Calculated properties

| crystal | space group | system | theory | remark | result |
|---|---|---|---|---|---|
| sapphire (aluminum oxide) | - | Ir interstitial, charge +2, spin 1/2, about Ci symmetry, nucleus: Al with 6 O at 1.82 to 2.08 Å, 2.87 Å from the atom with the most spin, mean of 2 alike | r2SCAN on HSE06 geometries | - | aluminum-27 nuclear quadrupole coupling eQV_zz/h -2.30 MHz; local spin population from Voronoi analysis -0.002 electrons |
| elementary step MoCl$_5$* → MoCl$_4$* + Cl* on Si-covered Mo(321) with 5.4 preadsorbed Si atoms per nm² | - | surface cell area 1.11 nm² | r2SCAN+rVV10//rev-vdW-DF2 | the same calculation in rev-vdW-DF2 missed its lab check on clean surfaces' barriers; an adsorbed state may be short-lived; it may split as it lands | energy barrier for the surface reaction from the adsorbed initial state 0.06 eV |
| the aqueous cleavage of the Ga-As bond of Ga(OH)2(H2O)-AsH2 (a cluster model of GaAs) by HF | - | no further explicit waters, etchant at 1 mol/L, a path on which the metal first binds the new group | r2SCAN-D4/SMD//B3LYP-D4 | this method missed its lab check; includes the metal's uptake of water; the metal may hold too few waters | free energy of the pre-reaction complex with respect to the isolated reactants at 25 °C -20.6 kJ mol⁻¹; free energy of activation for the first step (Ga–F bond formation with Ga–O bond scission and H transfer) measured from the separated reactants at 25 °C 13.3 kJ mol⁻¹; relative free energy ΔG of IM1 at 25 °C (bond still intact, new ligand other than water at the metal centre, separated reactants taken as zero) -45.4 kJ mol⁻¹; ΔG‡ of TS2 (2 H transfers) measured from the separated reactants at 25 °C 28.6 kJ mol⁻¹; G(INT2) − G(separated reactants) at 25 °C (bond intact, new non-aqua ligand on the metal) -19.1 kJ mol⁻¹; relative Gibbs energy of the post-reaction complex (25 °C, separated reactants as zero) -22.3 kJ mol⁻¹ |
| amorphous In$_2$O$_3$ | - | In atom (bonded to 5 O at 2.08 to 2.19 Å), quenched sample no. 6, free of defects | HSE06 on r2SCAN geometries | such values missed their lab check, which had only other elements; a learned potential made the glass | ¹¹⁵In quadrupolar coupling constant C_Q 270 MHz |
| 2H-molybdenum ditelluride | P6$_3$/mmc, no. 194 | Ti interstitial | G0W0@r2SCAN + r2SCAN+rVV10 relaxation energies | a lower state may be missing; less sure for a partly filled d or f shell; a charge may not be stable; not converged with the cell's size; not checked against measurements | (0/−1) charge transition level above the VBM 0.92 eV; (−1/−2) charge transition level above the VBM 1.08 eV |
| gaseous Co(CF3)(CO)3 | - | name: tricarbonyl(trifluoromethyl)cobalt | G0W0@ωB97X-D3(BJ)//ωB97X-D3(BJ) | not checked against measurements; a ground state's spin is unsure | IE of occupied level 7, numbered from the top with degenerate levels merged 15.7 eV; IE of occupied level 8, numbered from the top with degenerate levels merged 15.8 eV; IE of occupied level 9, numbered from the top with degenerate levels merged 15.8 eV; IE of occupied level 10, numbered from the top with degenerate levels merged 16.5 eV; IE of occupied level 11, numbered from the top with degenerate levels merged 16.9 eV; IE of occupied level 12, numbered from the top with degenerate levels merged 17.4 eV |
| hydroxylated w-ZnO(0001) with a bridging OH coverage of 5.6 nm⁻² | - | surface O atom (bonded to Zn, and to Hf of the adsorbate; accepting an H bond from O; 0.6 Å above the adsorbate-free surface's top heavy atom) beside intact adsorbed HfCl4, adsorbed at an areal density of 0.92/nm² | r2SCAN on r2SCAN+rVV10 geometries | the slab has an unscreened polarization field; a bond of the surface opens | ground-state Bader charge of O -1.17 e; Bader charge of O with the core hole (hole charge included) -0.72 e |
| melt-quenched amorphous InGaZnO$_4$ (quench rate 270 K/ps) | - | O atom (bonded to 3 Zn; to 1 In and 3 Zn without the defect; 2.92 Å from the defect) at an O vacancy with one H 3.5 Å away (charge -1; as H on metal; the missing O was bonded to 1 In and 3 Zn; the metals nearest to the vacant site are In at 1.6 Å, In at 1.8 Å, Zn at 2.0 Å, Zn at 3.6 Å and In at 3.9 Å) | DFT (r2SCAN) | such values missed their lab check; a learned potential made the glass; metals trap two of the electrons, and in HSE06 such forms are almost never as stable as charge +1; includes a lasting rearrangement of the glass | C_Q(¹⁷O) 4.71 MHz; quadrupolar asymmetry parameter η$_Q$ 0.65 |